DFT results

ωB97M-V/C-PCM//B3LYP-D4 predicts that the aqueous cleavage of the Ge-O bond of Ge(OH)3-OSiH3 (a cluster model of SiGe's oxide) by HF with H3O⁺ (3 further explicit waters, etchant at 1 mol/L, its parts already together, associative path) (remark: this method missed its lab check) has an activation free energy at 25 °C (largest rise from the reactants or any earlier minimum) of 44.2 kJ/mol and a log10 of the per-bond transition state theory rate in s⁻¹ at 25 °C with 1 M preformed etchant complex of 5.0. ωB97M-V/C-PCM//B3LYP-D4 predicts that OH⁻-mediated B–O bond scission in the B2O3 model cluster B(OH)2-OB(OH)2 in water (3 further explicit waters, etchant at 1 mol/L, associative path) (remark: this method missed its lab check) has an activation free energy at 25 °C (largest rise from the reactants or any earlier minimum) of 47.2 kJ/mol and a decadic logarithm of the Eyring–Polanyi rate per bond in s⁻¹ at 25 °C with etchant at 1 mol dm⁻³ of 4.5.